First-principles data

Task: estimate the r2SCAN+DMFT at 600 K with a fixed double counting, paramagnetic result for Sc2CrFeC4 in P-6m2 (double counting: fixed, bands: r2scan, kelvin: 600).
Answer: charge gap of the paramagnetic DMFT solution 0.0 eV, largest PM-state long-lived site magnetic moment along one axis calculated with DMFT 0.68 μB and largest DMFT instantaneous local moment m$_{inst}$ along the spin quantisation axis 1.96 μB

Task: estimate the DFT-r2SCAN result for indium metal in No. 166.
Answer: density 7.19 g/cm3, cohesion energy 2.40 eV/atom and total DOS at the Fermi energy 0.435 per eV per atom
When In (I4/mmm) is measured, the cohesive energy is 2.53 eV per atom (heat of atomization). When In (distorted fcc, I4/mmm) is measured, the density is 7.3 g/cm³.

Task: estimate the DFT-r2SCAN result for SrP2Se6 in P21.
Answer: calculated band gap 1.58 eV

Q: What does DFT-r2SCAN give for GaAl3O6 in R3?
A: The atomic volume is 8.8 Å^3/atom.

Task: estimate the DFT-r2SCAN result for the (10$\bar{3}$) surface of Mn$_2$Fe$_5$ in No. 2.
Answer: E$_{surf}$ 2.21 J/m^2

Q: What does DFT-r2SCAN give for the (20-23) surface of NiAs-type CrTe in P63/mmc?
A: The E$_{surf}$ is 0.45 J/m^2.

Q: What does DFT-r2SCAN give for BaGdO in No. 129?
A: The total magnetic moment per atom is 0.00 Bohr magnetons per atom.

Q: What does DFT-r2SCAN give for SrPbTc$_2$O$_6$ in No. 155?
A: The total magnetic moment per atom is 0.00 Bohr magnetons per atom.